DFT results

Calculations on an O atom (bonded to 3 Ga; 3.20 Å from the defect) at an O vacancy (charge 0; the missing O was bonded to 2 Ga and 1 Zn; nearest metals Ga at 1.4 Å, Ga at 1.6 Å, Zn at 2.3 Å, Ga at 2.8 Å and Ga at 3.2 Å) in amorphous ternary oxide containing gallium and zinc in a mole ratio of 5 to 1 with LAK on r²SCAN geometries (remark: such values missed their lab check; a learned potential made the glass) yield a ¹⁷O quadrupole coupling constant (C_Q) of 4.60 MHz.
Calculations on Zr at the fcc Rh Σ7 (321)[1̄11] symmetric tilt GB (one solute atom per 0.81 nm²) with RPBE (remark: the same calculation in r2SCAN missed its lab check) yield an E_seg,min (from a bulk Rh substitutional site, negative if bound) of -0.38 eV.
With ωB97M-V/SMD//B3LYP-D4, we obtain for the cleavage of the Si–N bond of the silicon nitride cluster model Si(NH₂)₂(OH)-NHSiH₃ by H₃PO₄ in aqueous solution (1 further explicit water, etchant at 1 mol/L, associative path) (remark: this method missed its lab check) a ΔG of the reactant complex vs. separated reactants (25 °C) of -20.0 kJ mol⁻¹, a relative Gibbs energy of intermediate 1 (adduct, 25 °C, separated reactants = 0) of -64.0 kJ mol⁻¹, a G_rel of the 2nd TS (2 H transfers, T = 25 °C, zero at isolated reactants) of -28.0 kJ mol⁻¹, a ΔG of the second intermediate vs. separated reactants (adduct, 25 °C) of -43.7 kJ mol⁻¹, a relative Gibbs energy of the third transition state (hydrogen transfer, 25 °C, separated reactants = 0) of -23.3 kJ mol⁻¹ and a Gibbs free energy change for forming the third intermediate (adduct) from the isolated reactants at 25 °C of -45.3 kJ mol⁻¹.
With r²SCAN on HSE06 geometries, we obtain for a vanadium atom occupying a titanium lattice site in rutile titanium dioxide (charge 0, spin 1/2, about C2v symmetry, nucleus: O with 1 V at 1.73 Å and 2 Ti at 2.11 to 2.12 Å, 1.73 Å from the atom with the most spin) (remark: its structure isn't quite that of the measured centre) a quadrupolar coupling constant χ of oxygen-17 of 0.96 MHz and an atomic spin population (Voronoi partitioning) of -0.059 electrons.
With PBEsol, we obtain for a 6-atom Re cluster on monolayer 1T-PtSe2 (lowest form found, unreacted with the surface) (remark: the same calculation in r2SCAN+rVV10 missed its lab check; rests on an intact structure that is metastable against reacting with the surface) an energy released per atom when isolated adatoms aggregate into the cluster (positive if exothermic) of 2.98 eV, an energy cost of splitting off one atom as an isolated adatom of 5.26 eV, an energy per atom above the bulk-metal reference of 2.79 eV, an Eb = (E_slab + n E_atom − E_cluster/slab)/n of 6.00 eV and a dissociation energy into adsorbed 3-atom and 3-atom clusters of 6.59 eV.
With LAK on r²SCAN geometries, we obtain for Zn₂SnO₄ (P₄₁₂₂):Mo_Zn 12.5%, 3.1×10²¹ cm⁻³ (periodic array of neutral dopants, site beside 6 O, at the undoped r2SCAN lattice, no spin-orbit coupling) (remark: not checked against measurements; the Fermi level is uncertain) a Fermi level relative to the conduction band minimum of 1.765 eV.
Calculations on bulk InAs (F-43m) in which 3.12% of the indium sites are occupied by titanium (impurity density 5.6×10²⁰ cm⁻³) (periodic array of neutral dopants, at the undoped r2SCAN+rVV10 lattice, site symmetry -42m, no spin-orbit coupling) with LAK on r²SCAN geometries (remark: not checked against measurements; another form is close in energy, and other methods may prefer it) yield a computed Ti d in-gap level position (majority spin, mean) relative to the valence band maximum of 0.49 eV, a computed lower edge of the majority-spin in-gap Ti d band relative to the VBM of 0.47 eV, a computed upper edge of the majority-spin titanium d level in the band gap above the valence-band maximum of 0.54 eV, an electron filling of the spin-majority Ti d-derived gap level of 100 % and a Ti site-projected fraction of the majority-channel Ti d-like gap level of 77 %.
With rev-vdW-DF2, we obtain for the reaction Ni(CH2CHCH2)2* → Ni(CH2CHCH2)(CH2CCH2)* + H* on Ni-terminated δ-Ni2Si(100) (axes b < a < c) precovered with 6.7 CH3 per nm² (1.05 nm² cell) (remark: this method missed its lab check on clean surfaces' barriers; the layer rearranges into a higher form than its reference, and a lower one may exist; it binds differently on the clean surface) a ΔETS relative to the clean surface (gas-phase reference for both) of 2.75 eV.